Computed values

According to r²SCAN with spin-orbit coupling, TlPb2S2F [P3m1, trigonal] has a r²SCAN band gap including spin–orbit coupling of 0.53 eV. At the r²SCAN with spin-orbit coupling level, Pt3SeSBr2 [Imm2] shows a r²SCAN band gap including spin–orbit coupling of 0.72 eV.